Simulation summary

r2SCAN predicts that Ta3AlC in Cmcm has a theoretical density of 13.08 g/cm3, a formation energy ΔE_cp relative to the most competing phases of 34 meV atom⁻¹, a cohesive energy of 7.53 eV/atom and a density of states at the Fermi energy of 0.34 per eV per atom.

r2SCAN predicts that CaW3O9 in Cmcm has a theoretical density of 6.75 g/cm3, a formation energy ΔE_cp relative to the most competing phases of 125 meV atom⁻¹, a cohesive energy of 6.36 eV/atom and a density of states at the Fermi energy of 0.34 per eV per atom.

r2SCAN predicts that Sr2Cu6P5 in I4/mmm has a theoretical density of 5.75 g/cm3, a formation energy ΔE_cp relative to the most competing phases of 13 meV atom⁻¹, a cohesive energy of 3.91 eV/atom and a density of states at the Fermi energy of 0.19 per eV per atom.

r²SCAN+U gives Li4Ni3O3F4 in I4/mmm a theoretical density of 4.49 g/cm3 and a formation energy ΔE_cp relative to the most competing phases of 32 meV atom⁻¹.

r²SCAN+U predicts that MnSb2O6 in P321 has a theoretical density of 6.13 g/cm3 and a formation energy ΔE_cp relative to the most competing phases of -39 meV atom⁻¹.

vdW-DF-cx gives SiAs4Te7 in P-3m1 a theoretical density of 6.32 g/cm3 and a formation energy ΔE_cp relative to the most competing phases of 33 meV atom⁻¹.

r2SCAN predicts that SrPd4Si in Pnma has a theoretical density of 8.12 g/cm3, a formation energy ΔE_cp relative to the most competing phases of 27 meV atom⁻¹, a cohesive energy of 4.50 eV/atom and a density of states at the Fermi energy of 0.33 per eV per atom.

r2SCAN predicts that spinel MgCr2S4 has a theoretical density of 3.23 g/cm3, a formation energy ΔE_cp relative to the most competing phases of -23 meV atom⁻¹ and a cohesive energy of 4.18 eV/atom.

r2SCAN gives defect chalcopyrite ZnGa2Se4 a theoretical density of 5.10 g/cm3 and a cohesive energy of 3.24 eV/atom. When ZnGa2Se4 (I-4) is measured, the density is 5.1 g/cm³.

r2SCAN predicts that Pt2Te in P63/mmc has a theoretical density of 14.65 g/cm3, a formation energy ΔE_cp relative to the most competing phases of 65 meV atom⁻¹, a cohesive energy of 4.73 eV/atom and a density of states at the Fermi energy of 0.50 per eV per atom.

r2SCAN gives MgNb2B6 in P6/mmm a theoretical density of 5.41 g/cm3, a formation energy ΔE_cp relative to the most competing phases of 32 meV atom⁻¹, a cohesive energy of 6.34 eV/atom and a density of states at the Fermi energy of 0.29 per eV per atom.

r2SCAN predicts that HgAl2S4 in Fd-3m has a theoretical density of 4.63 g/cm3, a formation energy ΔE_cp relative to the most competing phases of 19 meV atom⁻¹ and a cohesive energy of 3.75 eV/atom. Experiment gives it a density of 4.68 g/cm³ (spinel, metastable high-pressure phase, X-ray density).

r²SCAN+rVV10 gives švenekite (CaH4As2O8) a theoretical density of 3.37 g/cm3, a formation energy ΔE_cp relative to the most competing phases of 30 meV atom⁻¹ and a cohesive energy of 4.29 eV/atom.

r²SCAN+rVV10 predicts that As2TeSe2 in C2/m has a theoretical density of 5.55 g/cm3, a formation energy ΔE_cp relative to the most competing phases of 2 meV atom⁻¹ and a cohesive energy of 2.90 eV/atom.

r²SCAN+rVV10 gives LiCaN in Pnma a theoretical density of 2.41 g/cm3, a formation energy ΔE_cp relative to the most competing phases of -41 meV atom⁻¹ and a cohesive energy of 3.69 eV/atom.

r2SCAN gives YMnNi4 in F-43m a theoretical density of 7.68 g/cm3, a formation energy ΔE_cp relative to the most competing phases of 15 meV atom⁻¹, a cohesive energy of 4.63 eV/atom and a density of states at the Fermi energy of 0.82 per eV per atom.

r2SCAN predicts that Sr5Al9 in R-3m has a theoretical density of 3.20 g/cm3, a formation energy ΔE_cp relative to the most competing phases of 0 meV atom⁻¹, a cohesive energy of 3.25 eV/atom and a density of states at the Fermi energy of 0.41 per eV per atom.

r2SCAN predicts that Sc2GeTe in R-3m has a theoretical density of 5.15 g/cm3, a formation energy ΔE_cp relative to the most competing phases of 20 meV atom⁻¹, a cohesive energy of 4.73 eV/atom and a density of states at the Fermi energy of 0.13 per eV per atom.

r2SCAN gives Cu6CdO8 in Fm-3m a theoretical density of 5.39 g/cm3, a formation energy ΔE_cp relative to the most competing phases of 64 meV atom⁻¹, a cohesive energy of 3.90 eV/atom and a density of states at the Fermi energy of 0.25 per eV per atom.

r2SCAN gives Au a theoretical density of 18.65 g/cm3, a formation energy ΔE_cp relative to the most competing phases of 2 meV atom⁻¹, a cohesive energy of 3.42 eV/atom and a density of states at the Fermi energy of 0.27 per eV per atom. Measurements on Au (Fm-3m) find a density of 19.3 g/cm³ (native gold) and a cohesive energy of 3.78 eV per atom (0 K).

r²SCAN+rVV10 gives BaSe3 in P-421m a theoretical density of 5.51 g/cm3, a formation energy ΔE_cp relative to the most competing phases of -43 meV atom⁻¹ and a cohesive energy of 3.85 eV/atom. Experiment gives BaSe3 (P-421m) a density of 5.52 g/cm³ (BaS3 type, X-ray powder diffraction).

r2SCAN gives PbPo in Fm-3m a theoretical density of 9.33 g/cm3, a formation energy ΔE_cp relative to the most competing phases of -159 meV atom⁻¹ and a cohesive energy of 2.85 eV/atom. When it is measured, the density is 9.6 g/cm³ (halite).

r2SCAN gives ZrMn6Ge6 in P6/mmm a theoretical density of 7.74 g/cm3, a formation energy ΔE_cp relative to the most competing phases of 4 meV atom⁻¹, a cohesive energy of 4.00 eV/atom and a density of states at the Fermi energy of 0.27 per eV per atom.

r2SCAN gives TlSr2IrO6 in P-1 a theoretical density of 8.02 g/cm3, a formation energy ΔE_cp relative to the most competing phases of 43 meV atom⁻¹ and a cohesive energy of 4.77 eV/atom.

r2SCAN predicts that Mn3GaC in Pm-3m has a theoretical density of 6.50 g/cm3, a formation energy ΔE_cp relative to the most competing phases of -5 meV atom⁻¹, a cohesive energy of 4.19 eV/atom and a density of states at the Fermi energy of 0.46 per eV per atom.

r²SCAN+rVV10 gives BaSi6N8 in Imm2 a theoretical density of 3.88 g/cm3, a formation energy ΔE_cp relative to the most competing phases of -16 meV atom⁻¹ and a cohesive energy of 6.01 eV/atom.

r2SCAN predicts that Ti2TcCo in Fm-3m has a theoretical density of 7.54 g/cm3, a formation energy ΔE_cp relative to the most competing phases of -38 meV atom⁻¹, a cohesive energy of 5.60 eV/atom and a density of states at the Fermi energy of 0.32 per eV per atom.

r²SCAN+rVV10 gives pyrite-type ZnSe2 in Pa-3 a theoretical density of 6.01 g/cm3, a formation energy ΔE_cp relative to the most competing phases of 107 meV atom⁻¹ and a cohesive energy of 2.81 eV/atom.

r2SCAN gives cubic perovskite BaVO3 a theoretical density of 6.44 g/cm3, a formation energy ΔE_cp relative to the most competing phases of 79 meV atom⁻¹, a cohesive energy of 6.00 eV/atom and a density of states at the Fermi energy of 0.30 per eV per atom.

r2SCAN predicts that Zr2CuGeSi3 in Cmcm has a theoretical density of 5.86 g/cm3, a formation energy ΔE_cp relative to the most competing phases of 13 meV atom⁻¹, a cohesive energy of 5.32 eV/atom and a density of states at the Fermi energy of 0.27 per eV per atom.

r2SCAN gives Bi6WO12 in R-3 a theoretical density of 9.19 g/cm3, a formation energy ΔE_cp relative to the most competing phases of 13 meV atom⁻¹ and a cohesive energy of 4.47 eV/atom.

r²SCAN+rVV10 predicts that K4ZnAs2 in R-3m has a theoretical density of 2.47 g/cm3, a formation energy ΔE_cp relative to the most competing phases of -50 meV atom⁻¹ and a cohesive energy of 2.21 eV/atom.